According to DFT-PBE, tetragonal BaNi2As2 (I4/mmm) (at 6 GPa) has a change in volume of -7.856 %.
According to DFT-PBE, K3NaCu4Mo4N8 (I-4m2) (at 4.5 GPa) has a change in volume of -6.179 %.
At the DFT-PBEsol level, ordered CuGa1.5Al1.5 (P-4m2) (at 10 GPa) shows a change in volume of -8.226 %.
At the DFT-PBEsol level, SbCoS3 (P4mm) (at 7.5 GPa) shows a change in volume of -9.018 %.
According to DFT-PBE, scandium zinc thallium carbide (ScZnTlC2) (P-4m2) (at 5 GPa) has a change in volume of -7.603 %.
At the DFT-r2SCAN level, CuInSn (I4mm) (at 3 GPa) shows a change in volume of -4.512 %.
According to DFT-PBE, MgZnNI (R3m) (at 4 GPa) has a change in volume of -5.640 %.
At the DFT (LDA) level, t-hafnia (at 6 GPa) shows a change in volume of -2.493 %.
According to DFT-PBEsol, barium hafnium titanium oxide (Ba3HfTi2O9) (P4/mmm) (at 6 GPa) has a change in volume of -3.127 %.
At the DFT-PBEsol level, tungsten trisulfide (P4/ncc) (at 1.5 GPa) shows a change in volume of -7.733 %.
At the DFT-PBE level, sodium lanthanum zirconium oxide (NaLaZr2O6) (P4/mmm) (at 4 GPa) shows a change in volume of -2.404 %.
According to DFT-PBE, ReFeAs (P-62m) (at 2.5 GPa) has a change in volume of -0.978 %.